DFT results

Crystal, System, Method, Remark, Result
Si-I, "N_Si–Se_Si center, charge +1, C3v symmetry, local vibrational mode: the only one, 2-fold degenerate", HSE06 at r2SCAN's lattice, -, harmonic frequency calculated in the 64-atom host supercell 698 cm^-1
"hydroxylated α-cristobalite SiO2(101) (single silanols, 4.9 OH/nm²)", "band of the symmetric C-H stretch of CH2 bonded to two C (one mode per cell) at the reacting site after the step O-H* + Ru(EtCp)(dmpd) → O-Ru(EtCp)* + Hdmpd (dmpd = 2,4-dimethylpentadienyl), cell area 1.6 nm²", PBEsol, such values missed their lab check in r2SCAN+rVV10; the product may have lower forms, harmonic vibrational wavenumber ν̃ 2919 cm^-1